Calculated properties

- CoCp(CO)2 adsorbed on amorphous SiO2 with 4.1 OH per nm², coverage 0.69 per nm², intact: r2SCAN+rVV10 (remark: this method missed its lab check; one small patch, and a learned potential made the glass; the surface is metastable, as it has a lower form) adsorption energy, negative when adsorption is favourable -0.90 eV